TASK predicts that a near-interface V_Ga at the Al2O3/In0.5Ga0.5As(001) interface, As-terminated (at a depth of 5.4 Å in In0.5Ga0.5As, measured from interface 1 between its upper As-terminated (001) face and Al2O3) (remark: one site in one model; shallow levels aren't counted; the defect moves or rebonds away from this site) has a stable charge state at the VBM of In0.5Ga0.5As of 1 e and a thermodynamically stable charge state at E_F = E_CBM in In0.5Ga0.5As of -3 e.